At the optPBE-vdW level, the (10-11) face of rhombohedral Pd2AuSn4 in #166 (7.5 Å film) shows a vacuum work function of 4.40 eV.
According to r2SCAN, the (100) face of tetragonal Li3UO4 in #139 (8.9 Å film) (remark: doubtful) has a vacuum work function of 2.12 eV.
At the HISS level, a (0001)-oriented slab of MgAg3 (about 7 Å thick) shows a vacuum work function of 4.29 eV.
At the PBEsol level, the (10-10) face of hexagonal TaIrRh in #194 (15.2 Å film) shows a vacuum work function of 4.01 eV.
At the vdW-DF3-opt1 level, the (11-20) surface of Zr6AlO in R-3 (12.5 Å film) shows a vacuum work function of 3.74 eV.
At the PBEsol level, the (11-20) face of hexagonal HfNb2WN4 in #187 (5.9 Å film) shows a vacuum work function of 4.01 eV.
According to vdW-DF2, the (010) surface of Mo2N3 in Cm (17.1 Å film) (remark: doubtful) has a vacuum work function of 4.70 eV.
At the LDA level, the (11-20) surface of In5As2Sb3 in R-3m (8.2 Å film) shows a vacuum work function of 4.66 eV.
According to r2SCAN, the (001) face of orthorhombic SrLaCo in #63 (7.9 Å film) has a vacuum work function of 2.42 eV.
At the rev-vdW-DF2 level, a sheet of Hf3SnSe6Te2 in Cm (1 layer) (remark: doubtful) shows a vacuum work function of 5.55 eV.
According to r2SCAN, the (010) face of monoclinic Hf2NiSi2 in #12 (7.7 Å film) has a vacuum work function of 4.32 eV.
At the PBEsol level, the (100) face of tetragonal TiTa2Si2 in #127 (13.2 Å film) shows a vacuum work function of 4.37 eV.
At the r2SCAN level, the (10-10) surface of Zr3RhNi2Ga3 in P-62m (6.0 Å film) shows a vacuum work function of 3.92 eV.
According to r2SCAN, the (001) face of orthorhombic TiCo in #63 (7.9 Å film) has a vacuum work function of 4.38 eV.
At the LDA level, the (110) face of monoclinic TaW2Mo8 in #12 (8.3 Å film) shows a vacuum work function of 4.41 eV.
According to TM, the (001) face of monoclinic Sn3Se4 in #12 (12.4 Å film) has a vacuum work function of 4.86 eV.
At the HSE06 level, the (100) surface of ThPt2B2C in I4/mmm (5.7 Å film) shows a vacuum work function of 4.34 eV.
At the r2SCAN level, the (110) surface of YbPtSb in F-43m (9.2 Å film) shows a vacuum work function of 3.59 eV.
According to PBEsol, the (100) face of tetragonal La2Pd4P3 in #119 (8.3 Å film) has a vacuum work function of 4.01 eV.
At the r2SCAN level, the (110) face of cubic ScAu2Al in #225 (11.5 Å film) shows a vacuum work function of 4.03 eV.
According to HSE06, a (10-10) film of Y3RhGa3Sn2 (about 12 Å thick (on the ordered crystal's own axes)) has a vacuum work function of 3.43 eV.
At the PBEsol level, the (001) surface of Au3Ag2In in P2/m (6.4 Å film) (remark: doubtful: the k-mesh, or the interpolation on it, may be too coarse) shows a vacuum work function of 4.62 eV.
At the HISS+SOC level, the (100) face of orthorhombic SrGaBi in #62 (12.5 Å film) shows a vacuum work function of 3.80 eV.
According to HSE06, the (110) face of tetragonal CaMgAu2 in #123 (12.1 Å film) has a vacuum work function of 3.33 eV.